crystal; symmetry; system; theory; remark; result
amorphous SiO2 with 4.1 OH per nm²; -; etch step (*O)3SiF + H2O(g) + H2O(g) → (*O)2SiF(OH) + *OH + H2O(g) (H2O breaking the Si-O back bond, with a second H2O as the proton's relay), at the Si that starts bonded to F at 1.58, O at 1.60, O at 1.61 and O at 1.63 Å, whose 1.61 Å bond breaks, 1.45 nm² cell; transition-state theory on HSE06-D3(BJ)//r²SCAN+rVV10; "r2SCAN+rVV10 missed its lab check on barriers; a higher saddle may lie on the way; one patch of a glass that a learned potential made; one site of one small amorphous model; other bonds change too; the reference surface relaxed to a lower form; the surface is metastable, as it has a lower form"; "log₁₀ of the surface reaction rate constant k (s⁻¹) from the adsorbed state at 25 °C -4.3; log₁₀ of the surface reaction rate constant k (s⁻¹) from the adsorbed state at 250 °C 1.6; log₁₀ of the surface reaction rate constant k (s⁻¹) from the adsorbed state at 600 °C 4.5"
a-Al2O3/a-InGaZn4O7 stack; -; "O atom (bonded to 2 Al at 1.84 to 1.89 Å and 1 Zn at 1.87 Å; 3.2 Å from the defect's centre; 0.3 Å into the amorphous Al2O3 from the interface) at C on O's site with added H (charge +3; 1.8 Å into the amorphous InGaZn4O7 from the interface) in a stack"; DFT-HSE06; "one small model of the interface; includes a wider rearrangement of the stack; a lower structure may be missing"; IAO partial charge on O in the ground state -1.07 e
amorphous InZnO_x (In/Zn = 2/1); -; O atom (bonded to 3 In and 1 Zn at 2.06 to 2.35 Å), defect-free, quenched sample 2; DFT-r2SCAN; "such values missed their lab check; a learned potential made the glass"; "¹⁷O quadrupole coupling C_Q (eQV_zz/h) 4.18 MHz; EFG tensor asymmetry 0.41"
H_i at the Σ3 (111)[1-10] STGB in CsCl-type NiAl; -; 3.52 solute atoms per nm²; r²SCAN + Landauer transport; "this method missed its lab check on pure metals' clean boundaries; may not be converged"; "ΔRA relative to the clean boundary 0.030 fΩ m²; resistance-area product 0.730 fΩ m²; mean electron reflectivity 44.1 %; Landauer G/A 0.6042 ×10¹⁵ S/m²"
a-InGaZnO4; -; "In atom (bonded to 5 O; to 6 O without the defect; 2.37 Å from the defect) at an O vacancy (charge +2; the missing O was bonded to 2 In and 2 Zn; nearest metals Zn at 2.2 Å, In at 2.4 Å, In at 2.4 Å, Ga at 3.0 Å and Zn at 3.5 Å)"; DFT-r2SCAN; "not checked against measurements; a learned potential made the glass; includes a lasting rearrangement of the glass; without the cell's charged background, about 0.2 eV higher per unit of positive charge; with the core hole its sign may differ"; "In 1s binding energy shift without final-state effects, relative to the In average in the defect-free film 0.28 eV; defect-induced initial-state shift in the In 1s binding energy of the same atom 0.40 eV"
thiophene adsorbed on β-Si3N4(0001) with 6.0 NH2 and 6.0 NH per nm²; -; coverage 0.67 per nm², intact; r²SCAN+rVV10; -; "Bader charge on the adsorbate (net, positive for electron loss) -0.01 e; change in vacuum level on adsorption 0.08 eV"
polar o-phase (Pca21) HfO2 (001) film with 6 layers of metal ions and vacuum on both sides; -; polar axis c, with 1 × (NH2⁻ added on the positive face and H⁺ added on the negative face) per 26 Å² cell; r²SCAN+rVV10; "not checked against measurements; rough, as the bare film leaves this phase"; NH3 adsorption energy per pair of charges placed on the faces, relative to the clean slab (negative if exothermic) -0.564 eV
wurtzite Ga0.75Sc0.25N with La on 12.5% of the cation sites; -; stress-free, one quasi-random Ga30Sc12La6N48 cell; DFT-PBEsol; the same calculation in HSE06 missed its lab check; theoretical E_g (counting any defect levels) 1.67 eV
iPrOH adsorbed on bare Si(100), with buckled dimers (p(2×2)); -; coverage 0.85 per nm², intact; rev-vdW-DF2//r²SCAN+rVV10; the same calculation in r2SCAN+rVV10 missed its lab check; ΔE_ads (negative means binding) -1.24 eV
gaseous P(OH)⁻; -; anion of: hydroxophosphorus; ωB97M-V//ωB97X-D3(BJ); -; ground-state 2S + 1 value 2
dissociative ionization of gaseous Zn(NH2)2 by electron impact to give Zn(NH2) + NH2⁺ + 2 e⁻; -; -; CCSD(T)//ωB97X-D3(BJ); not checked against measurements; thermodynamic energy threshold E_thr at 0 K 14.90 eV
gas-phase reaction ReCp(C2Me2)(CO)2 → ReCp(C2Me2)(CO) + CO; -; C2Me2: 2-butyne; a collision-limit estimate on ωB97M-V//PBE0-D3(BJ); not checked against measurements; "common logarithm of an upper bound on the high-pressure-limit rate constant in s⁻¹ at 200 °C 4.7; common logarithm of an upper bound on the high-pressure-limit rate constant in s⁻¹ at 300 °C 7.1; common logarithm of an upper bound on the high-pressure-limit rate constant in s⁻¹ at 400 °C 8.8"
SiBr(CH3)2 adsorbed on W(110); -; -; rev-vdW-DF2; some starts fell apart, so it may be short-lived; "Bader charge on the adsorbate (net) -0.45 e; work function change upon adsorption at one adsorbate per 1.14 nm² -0.38 eV; highest harmonic vibrational frequency of the adsorbate 3016 cm⁻¹"
the gas-phase reaction MoCpMe(CO)3 + NH3 → MoMe(NH2)(CO)3 + CpH; -; -; PBE0-D3(BJ); -; "modulus of the imaginary harmonic frequency of the transition structure 891 cm⁻¹; internuclear distance of the partially broken N-H bond in the activated complex 1.542 Å; internuclear distance of the partially broken Mo-C bond in the activated complex 3.486 Å; transition-state C-H bond length (bond being formed) 1.254 Å; transition-state Mo-N bond length (bond being formed) 2.111 Å"
second transition state in the aqueous cleavage of the Si-N bond of Si(OSiH3)2(NH2)-NHSiH3 (a cluster model of silicon oxynitride) by OH⁻; -; "3 further explicit waters, etchant at 1 mol/L, associative path; at this point: H transfer"; B3LYP-D4/C-PCM; -; "Si–N distance to the leaving group 1.961 Å; absolute value of the imaginary frequency 1054 cm⁻¹"
CH3Br on the silicon-terminated (021) surface of C49-phase TiSi2 (lattice parameters a < c < b); -; -; rev-vdW-DF2; -; "smallest bond length between Br of the adsorbate and Ti of the surface 2.80 Å; adsorbate C–H bond length 1.09 Å; adsorbate C–Br bond length 2.02 Å"
SrCeO3 crystallized in a perovskite lattice; -; stress-free, space group Pnma, pseudocubic axes a ≤ b ≤ c; r²SCAN+rVV10; -; "a-axis lattice constant 4.285 Å; cell parameter along the b axis 4.296 Å; cell parameter along the c axis 4.296 Å; V/f.u. 79.06 Å^3"
Sr-Hg compound SrHg3; P6_3/mmc; r2SCAN structure; LAK; -; average Fermi velocity 7.77 ×10⁵ m/s
interstitial H in amorphous In-Zn oxide (In:Zn = 1:3); -; charge -1, with H bonded to In at 2.00 Å, In at 2.09 Å, and 2.56 Å from the nearest O; DFT-r2SCAN; "a learned potential made the glass; this method's wavenumbers just missed their lab check"; "largest harmonic wavenumber of the hydrogen vibrations 1228 cm⁻¹; Bader net charge on hydrogen -0.51 e"
α-AlF3; R-3c; Sn on Al's site; r²SCAN with HSE06 band edges; this method missed its lab check on levels; "ZPL energy for hole capture by the 0 charge state 6.46 eV; Franck–Condon shift for hole capture at charge 0 2.18 eV; average phonon energy for hole capture in charge state 0 70 meV; lower-bound Huang-Rhys factor for capture of a hole by the defect with charge 0 31.1; classical hole capture barrier from the configuration coordinate diagram (initial charge 0) 2.10 eV; FWHM at 300 K of the luminescence from hole capture by a centre of charge 0 0.99 eV"
non-crystalline In–Ga–Zn oxide with [In]:[Ga]:[Zn] = 2:1:1; -; "O atom (neighbours Ga at 1.84 Å (which has 4 O), Zn at 1.94 Å (3 O), In at 2.10 Å (6 O); 2.87 Å from the defect) at interstitial H (charge -1; as H on metal; nearest metals Zn at 1.6 Å, Zn at 1.7 Å, In at 2.6 Å, Ga at 2.9 Å and Zn at 3.2 Å)"; LAK on r²SCAN geometries; "such values missed their lab check; a learned potential made the glass; usually not the lowest form at this charge; includes a lasting rearrangement of the glass; the sign means little, as η is near 1"; "¹⁷O quadrupole coupling C_Q (eQV_zz/h) 3.93 MHz; EFG tensor asymmetry 0.98"
gaseous RuO2I⁻; -; singlet, anion of: iododioxoruthenium; ωB97X-D3(BJ); -; "harmonic normal-mode frequency no. 1 of 6 counted from the lowest 130 cm⁻¹; harmonic normal-mode frequency no. 2 of 6 counted from the lowest 193 cm⁻¹; harmonic normal-mode frequency no. 3 of 6 counted from the lowest 197 cm⁻¹; harmonic normal-mode frequency no. 4 of 6 counted from the lowest 314 cm⁻¹; harmonic normal-mode frequency no. 5 of 6 counted from the lowest 961 cm⁻¹; harmonic normal-mode frequency no. 6 of 6 counted from the lowest 1031 cm⁻¹"
the gas-phase ion-pair formation e⁻ + InMe(dmae) → InMe⁻ + dmae⁺ (rearranged) + e⁻; -; dmae: 2-dimethylaminoethoxo; PBE0-D3(BJ)//ωB97X-D3(BJ); not checked against measurements; thermodynamic energy threshold E_thr at 0 K 7.05 eV
ditantalum nitride; P-31m; O in an interstitial position, most stable site, O next to 6 Ta and 2 N; DFT-r2SCAN; -; "nearest O–Ta separation 2.20 Å; nearest O–N separation 2.56 Å; distance between the O atom and the closest Ta site of the perfect lattice 2.14 Å"